First-principles data

| crystal | case | theory | remark | bulk-referenced electron affinity (positive polarization face) [eV] | electron affinity χ of the negatively poled surface, referenced to the bulk conduction band minimum [eV] |
|---|---|---|---|---|---|
| unsupported (011) thin film of polar orthorhombic HfO2 (space group Pmn21) with a thickness of 5 metal-atom layers | indexed on a 3.4 × 5.1 × 3.8 Å cell, 1×2 cell, with 1 × (O²⁻ added on the positive face and O²⁻ taken off on the negative face) per 87 Å² cell | one-shot HSE06 on r2SCAN+rVV10 orbitals and geometries | not checked against measurements; it may have no barrier to the lower form; only metastable; the k-mesh can miss a band edge | 2.52 | 3.06 |